Calculated properties

compound & symmetry & case & theory & result \\
\hline
C$_{10}$H$_{6}$O$_{2}$ & P-1, No. 2 & - & SCC-DFTB+LJ (tight binding) & calculated minimum direct band gap 3.440 eV \\
NbSe$_{2}$ & P6$_{3}$mc, No. 186 & uniaxially strained by -1% along [11-20] & BEEF-vdW & density of states within about 0.4 eV of the Fermi energy 0.743 states/eV per atom \\
Zn$_{4}$CdO$_{5}$ & I4/mmm, No. 139 & under biaxial strain of +2% in the (001) plane & DFT (PBEsol) & volume per atom 10.7 Å3/atom \\
Te2Se & R3m & - & HSE06+D3 & volume per atom 30.7 Å3/atom \\